compound & space group & theory & result \\
\hline
CaY$_2$Te$_4$ & C2/m & HSE06 & theoretical smallest direct gap 1.86 eV; theoretical E$_g$ (with SOC) 1.22 eV \\
MgAl(PO$_4$)F$_2$ & Pna2$_1$ & HSE06 & theoretical smallest direct gap 8.09 eV \\
C$_2$NF$_3$ & R3m & HSE06+D3 & theoretical smallest direct gap 9.25 eV; ρ$_{calc}$ 1.55 g/cm^3; decomposition energy (negative if stable) 365 meV/atom \\
Sr$_2$C$_2$S & R-3m & HSE06 & theoretical smallest direct gap 4.26 eV \\
silicon monosulfide & Cmcm & HSE06 & theoretical smallest direct gap 0.86 eV \\
ordered Mg$_{0.4}$Cd$_{0.6}$S & Imm2 & HSE06 & theoretical smallest direct gap 2.92 eV; theoretical E$_g$ (with SOC) 2.91 eV \\
CaBe$_5$P$_4$ & P6$_3$mc & HSE06 & theoretical smallest direct gap 1.77 eV \\
HfGeF$_8$ & C2/c & r2SCAN+rVV10 & theoretical smallest direct gap 5.90 eV \\